Simulation summary

Formula	Space group	System	Method	Remark	Result
C	Fd-3m	S on C's site next to interstitial C, charge +2, C1 symmetry, local vibrational mode: the highest of 3 found about its light atoms, mainly a stretch of C-C	r²SCAN	-	harmonic vibrational wavenumber 1853 cm-1; vibrational frequency in the harmonic approximation with the defect's C labelled as ¹³C rather than ¹²C 1817 cm-1; ω<sub>harm</sub> (¹²C → ¹³C at one C 1.30 Å from defect C) 1820 cm-1
Al<sub>2</sub>SiO<sub>5</sub> glass	-	reaction Al-O + HCl → Al-Cl + H-O of one molecule with one Al-O bond, molecule placed beside a representative 1.75 Å Al–O bond prior to reaction, attacked Al with 4 O neighbours, leaving O with 1 Si and 2 Al at 116°, 150° to the bond	r2SCAN+rVV10	a learned potential made the glass	internuclear distance r between the attacked aluminum and the leaving oxygen 1.81 Å; Al(attacked)–Cl(molecule) distance 2.32 Å; distance of the transferred hydrogen atom from the molecule's chlorine atom 1.30 Å; distance between the leaving-group oxygen and the transferring hydrogen 2.36 Å
unfunctionalized MgO(100)	-	ordered monolayer of the sulfonic acid C10H5F17O3S (R-SO3H → RSO3* + H*, R = 1H,1H,2H,2H-perfluorodecyl, H* on a surface anion), 2-molecule cell, 3.25 molecules/nm²	rev-vdW-DF2	not checked against measurements	reaction energy per molecule relative to the uncoated surface and gas-phase molecules (negative = favorable) -2.69 eV; SAM formation energy per area vs the unfunctionalized surface and gas-phase precursor (favorable when negative) -8.7 eV/nm²
amorphous InGaZnO<sub>4</sub> with an amorphous Al<sub>2</sub>O<sub>3</sub> overlayer	-	Ga atom (bonded to 3 O at 1.87 to 1.96 Å and 1 Zn at 2.45 Å; 1.5 Å from the defect's centre; 0.5 Å into the amorphous InGaZnO4 from the interface) at an O vacancy (charge 0; 0.2 Å into the amorphous InGaZnO4 from the interface) in a stack	HSE	one small model of the interface	ground-state intrinsic atomic orbital (IAO) charge on the gallium atom 0.43 e
wz-AlN:Li,Si with 12.5% Li and 25% Si as percentages of all cation sites	-	zero pressure, single Al<sub>30</sub>Si<sub>12</sub>Li<sub>6</sub>N<sub>48</sub> SQS realization, uniform (no nucleation or domain walls) switching through the layered hexagonal structure	GGA-PBEsol	the same calculation in r2SCAN+rVV10 missed its lab check; real films switch at far lower fields	intrinsic coercive field from max. dE/dP along the path, forward switching 26.2 MV/cm; backward intrinsic coercive field (maximum-slope estimate from the switching path) 26.2 MV/cm
acetic acid adsorbed on a free monolayer of MoSe2	-	intact molecule, surface coverage 0.66 nm^-2	RPBE-D3//r2SCAN+rVV10	not checked against measurements	E<sub>slab</sub>+ads − E<sub>slab</sub> − E<sub>ads</sub>,free -0.31 eV
reaction Mo(CH2CHCH2)Cp(CO)2* → Mo(CH2CHCH2)Cp(CO)* + CO* on Mo(321)	-	-	harmonic transition-state theory on optB88-vdW//rev-vdW-DF2	the same calculation in rev-vdW-DF2 missed its lab check on barriers; an adsorbate's ring lies on the surface, and has nearly left its metal	log10 of the forward rate constant in s⁻¹ at 200 °C 8.7; log10 of the forward rate constant in s⁻¹ at 300 °C 9.5; log10 of the forward rate constant in s⁻¹ at 400 °C 10.2; log10 of the reverse rate constant in s⁻¹ at 300 °C, per site at unit coverages 1.4
amorphous In-Ga-Zn-O (In:Ga:Zn = 3:2:1)	-	O atom (bonded to 3 In and 1 Ga; 3.19 Å from the defect) at interstitial H (charge -1; as a hydroxyl; nearest metals Ga at 2.4 Å, In at 2.7 Å, Ga at 2.8 Å, Ga at 3.0 Å and Ga at 3.0 Å)	HSE06 on r2SCAN geometries	such values missed their lab check; a learned potential made the glass; metals trap two of the electrons, and in HSE06 such forms are almost never as stable as charge +1	¹⁷O C_Q 1.26 MHz
perovskite BaZrO3 with 1 Ta for Zr and 1 N for O in 8 formula units	-	lowest arrangement found, stress-free, space group P4, pseudocubic axes a ≤ b ≤ c	LDA	not checked against measurements; includes local shifts around the defects	average polar displacement of Zr along a 0.000 Å; site-averaged Zr polar displacement δ<sub>b</sub> 0.000 Å; c component of the average Zr polar displacement 0.012 Å; ionic polarization calculated from formal charges 3.6 μC/cm2
CH3F adsorbed on Ir(100)	-	-	rev-vdW-DF2	-	intra-adsorbate C–H bond length 1.10 Å; intra-adsorbate C–F bond length 1.42 Å
amorphous ternary oxide containing indium and gallium in a mole ratio of 1 to 5	-	O atom (bonded to 3 Ga at 1.84 to 1.89 Å) (the highest in coupling of 3 such), defect-free, melt-quenched sample 6	r²SCAN	such values missed their lab check; a learned potential made the glass	¹⁷O C_Q 5.98 MHz; electric field gradient asymmetry parameter 0.16
amorphous In-Ga-Zn oxide (In:Ga:Zn = 2:3:1)	-	O atom (neighbours Ga at 1.86 Å (which has 4 O), Ga at 1.91 Å (3 O), In at 2.13 Å (5 O); 2.89 Å from the defect) at an O vacancy holding one H (charge 0; as H on metal; the missing O was bonded to 1 In, 2 Ga and 1 Zn; nearest metals Ga at 1.8 Å, Ga at 2.2 Å, In at 2.4 Å, Zn at 2.9 Å and Ga at 3.6 Å)	LAK on r2SCAN geometries	a learned potential made the glass; it may ionize in a larger cell; this form is never the stable one in HSE06	s-orbital spin population in the atom's PAW sphere 0.007 electrons; p contribution to the atom's net spin in its projector augmented-wave (PAW) sphere 0.056 electrons
amorphous In-Ga-Zn-O (In:Ga:Zn = 4:1:1)	-	Zn atom (bonded to 4 O; 3.56 Å from the defect) at an O vacancy (charge 0; the missing O was bonded to 2 In, 1 Ga and 1 Zn; nearest metals Zn at 1.7 Å, Ga at 1.7 Å, In at 2.4 Å, In at 2.4 Å and Ga at 3.3 Å)	r²SCAN	such values missed their lab check; a learned potential made the glass	⁶⁷Zn C_Q -14.2 MHz; electric field gradient asymmetry parameter 0.56
OH-covered monoclinic HfO<sub>2</sub>(-111) (2.3 terminal OH nm⁻², 2.3 bridging OH nm⁻²)	-	band of the C-C stretch of CH bonded to two C and Ru (mixed with the bend of CH bonded to two C and Ru; 3 modes per cell) at the reacting site after the step O-H* + Ru(EtCp)(dmpd) → O-Ru(EtCp)* + Hdmpd (dmpd = 2,4-dimethylpentadienyl), lateral cell size 1.3 nm²	r2SCAN+rVV10	not checked against measurements; the product may have lower forms	IR intensity per cell with the field normal to the surface 1.4 km/mol
SiC	F-43m	Si-site Nb in the core of the 90° Si-core Shockley partial, Burgers vector 1/6⟨112⟩, line along ⟨110⟩, glide plane (111), core structure: glide set, with the double-period reconstruction, one defect per 12.3 Å of line	r²SCAN	-	d<sub>NN</sub>(Nb), bulk, q = +1 2.02 Å; Löwdin charge of Nb in the bulk, charge state +1 1.21 e
Cl-terminated α-cristobalite SiO<sub>2</sub>(101) (4.9 Cl/nm²)	-	O atom (in O3; bonded to O, and to Cl of the surface) of reacted O3 (turned into ClO3 (with Cl from the slab, on Si)), surface concentration Γ = 0.61 nm⁻²	r2SCAN ΔSCF on r2SCAN+rVV10 geometries	its lab check passed, but had no case like this; other products may be lower	initial-state contribution to the substrate-referenced oxygen 1s binding-energy shift 3.71 eV